Calculated properties

DD-r2SCAN + one-dimensional multiphonon theory with HSE06 coupling gives the Se_O defect in β-gallium oxide (C2/m) (on the O site with 3 Ga neighbours at a mean 1.91 Å, net spin 0 μB at charge +2 and 1 μB at charge +1) (remark: a lower electronic state was found; one charge is never the lowest (negative U); one vibration describes it poorly; from an extrapolated curve; other routes probably dominate; such values missed their lab check badly, and real capture can be far faster) a direct nonradiative multiphonon electron capture cross section at T = 300 K, initial charge state +2 of 1.4e-15 cm².